Calculated properties

- S$_2$Se$_2$SnZr (space group Pm), two-dimensional crystal, 2L: r2SCAN+D3(BJ) cleavage energy 0.31 J/m2
- PbCdTe2 (space group R-3m): revTPSS (remark: doubtful) density of states within about 0.4 eV of the Fermi level 0.121 states/eV per atom
- ordered NbAs$_{0.5}$P$_{0.5}$ (space group Imm2): PBE (remark: doubtful: it includes the strain energy of another functional's geometry) energy of formation -0.83 eV/atom
- Ge$_2$N$_8$Si$_3$Zr (space group Pm): PBEsol volume 12.1 Å³/atom
- Heusler FeCo2Ge (space group Fm-3m), (110) surface, 8.0 Å film: PBEsol (remark: doubtful) density of states within about 0.2 eV of the Fermi level 0.588 states/eV per atom
- ordered Sn$_{0.5}$Ge$_{0.5}$S (space group Pmc2$_1$): rev-vdW-DF2 mean electron mass 0.31 m_e
- CoAs (space group Pnma): PBE (remark: doubtful: the average over energy may be far from the value at the Fermi level itself, and can even change the other way) spin polarisation near the Fermi level 8.74 %
- S$_2$Se$_2$TeZn$_5$ (space group Imm2): MACE-MPA-0 (machine-learned potential) (remark: without LO-TO splitting) top optical phonon 280 cm-1
- Cd$_3$Mg$_3$S$_8$Zn$_2$ (space group Pm): LDA hole mass (harmonic mean over directions) 0.478 m_e, energy of mixing from Mg3Zn5S8 and Mg3Cd5S8 in the Pm structure 6.083 meV/atom
- PtSiTi (space group Pnma), (001) surface plane, d$_{slab}$ = 7.3 Å: LDA calculated band gap 0.00 eV
- ordered Si$_{1.5}$Ge$_{0.5}$C (space group P2$_1$), P at the C position (P$_\text{C}$) (site 1 of 2), substituted fraction x = 1/8: PBEsol substitution energy 0.26 eV
- defect chalcopyrite ZnGa2Te4 (space group I-4): r2SCAN+D3(BJ) (remark: doubtful: it includes the strain energy of another functional's geometry) energy of formation -0.45 eV/atom
- cuprostibite (dicopper antimonide), (100) surface plane, d$_{slab}$ = 4.0 Å: revPBE (remark: doubtful: it includes the strain energy of another functional's geometry) surface energy 0.53 J/m2
- NaInF4 (space group R-3m), Cd substituting for In, 1 in 4: PBEsol net spin moment of the cell 1 μB, largest spin moment on one atom 0.203 μB
- PdS$_6$Ta$_2$ (space group C2/m), Sb at the S position (Sb$_\text{S}$) (site 1 of 3), substituted fraction x = 1/18: PBE+D3(BJ) density of states within about 0.4 eV of the Fermi level 0.262 states/eV per atom
- Co$_3$Cu (space group I4/mmm): PBEsol lattice constant a 3.490 Å, lattice constant c 6.979 Å, density 9.389 g/cm³, mean distance to the nearest neighbour 2.468 Å, shortest distance between two atoms 2.468 Å
- BaFe$_2$O$_6$Ti (space group R3), Sb at the Ti position (Sb$_\text{Ti}$), substituted fraction x = 1/4: PBE (remark: doubtful) net spin moment of the cell 0.192 μB, largest spin moment on one atom 3.691 μB
- tungsten digermanide (WGe$_2$) (space group I4/mmm), (100) surface plane, d$_{slab}$ = 8.3 Å: PBEsol work function 4.79 eV
- TaGe2 (space group P6222), (0001) surface, 9.0 Å film: PBEsol work function 4.41 eV
- ordered PbTe$_{0.5}$S$_{0.5}$ (space group R$\bar{3}$m): HSE06@PBE calculated widest gap near the Fermi level 1.071 eV, calculated gap between filled and empty levels 1.071 eV
- Co2Ni3 (space group Immm), (001) surface, 12.2 Å film: PBEsol work function 4.52 eV
- manganese bismuth (MnBi) (space group P6$_3$/mmc), (10$\bar{1}$0) surface plane, d$_{slab}$ = 14.6 Å: WC net moment 1.72 μB/atom
- cubic strontium fluoride (space group Fm$\bar{3}$m), (111) surface plane, d$_{slab}$ = 16.9 Å: PBEsol+D3(BJ) calculated smallest direct gap 6.433 eV
- ordered Sn$_{0.5}$Si$_{0.5}$O$_2$ (space group Cmmm), neutral O interstitial (O$_\text{i}$), supercell of 24 atoms: PBE largest shift of a host atom 0.712 Å
- MoSeTe, sheet: PBE (remark: doubtful) hole mass (harmonic mean over directions) 0.810 m_e
- PbSSnTe (space group Pmmn), (100) surface plane, d$_{slab}$ = 8.7 Å: r²SCAN surface energy 0.20 J/m2
- BN (space group P-6m2), sheet, 2 layers: PBE (remark: doubtful) electron affinity 1.40 eV; vs experiment: BN (cubic, F-43m): electron affinity = -0.3 eV
- rock-salt ZrN (space group Fm-3m), (001) surface, 13.8 Å film: rVV10 density of states within about 0.2 eV of the Fermi level 0.312 states/eV per atom
- MoNTi (space group I4$_1$md), (110) surface plane, d$_{slab}$ = 4.4 Å: PBEsol work function 3.71 eV
- iron sulfarsenide (FeAsS) (space group P2$_1$/c), (001) surface plane, d$_{slab}$ = 5.3 Å: PBEsol (remark: doubtful) work function 4.91 eV
- CGe$_3$Si$_2$Sn$_2$ (space group Pm), Sb at the Sn position (Sb$_\text{Sn}$) (next to 2 C), 25% Sb-doped: PBEsol density of states within about 0.4 eV of the Fermi level 0.141 states/eV per atom
- AgMgY (space group P31m), neutral Y vacancy (V$_\text{Y}$), 27-atom simulation cell, with respect to the elemental phases: PBEsol defect formation energy 2.40 eV